First-principles data

| formula | system | theory | remark | thermodynamically stable charge state for all Fermi levels in the gap of amorphous InGaZnO4 [e] |
|---|---|---|---|---|
| La on Al's site near the interface of amorphous Al2O3 on amorphous InGaZnO4 | 0.7 Å into the amorphous InGaZnO4 from interface 2, at a site bonded to 4 O | r2SCAN meta-GGA | one site in one model; shallow levels aren't counted; includes a wider rearrangement of the stack | 0.00 |
| V_O–S complex near the a-SiO2/a-InGaZnO4 interface | 3.3 Å into the amorphous InGaZnO4 from interface 1 | r2SCAN meta-GGA | one site in one model; shallow levels aren't counted; the passivant doesn't stay bonded at the defect; includes a wider rearrangement of the stack; a more oxidized form may be more stable | 6 |